Calculated properties

F interstitial at the coincidence-site interface between Si-terminated CoSi₂(111) and Ta-terminated WC-type TaN(0001), 0.86 nm² of interface per solute atom, surface cell ratio 7:12, relative rotation 10.9°, residual TaN strain -2.2% / -2.2% by r2SCAN (remark: not checked against measurements; an idealized interface, with no sites tried inside the TaN; the conductor would break within itself first) -> free-surface segregation energy from its most stable form, which pushes one Co off its site into an interstice, in bulk CoSi2 (negative if bound) (solute on the TaN fracture surface) -4.34 eV